* CdSnHg2Te2S2 (P4/mmm, No. 123): SevenNet-l3i5 (machine-learned potential) energy of mixing ΔE_mix (reference states: CdSnHg2Te4 and CdSnHg2S4, both in space group P4/mmm) 27.60 meV atom⁻¹
* Cd2Sn2Hg4Te7S (I4/mmm, No. 139): GGA-PBEsol (remark: doubtful: the cell and its end members may not have kept one structure) energy of mixing ΔE_mix (reference states: CdSnHg2Te4 and CdSnHg2S4, both in space group P4/mmm) 21.07 meV atom⁻¹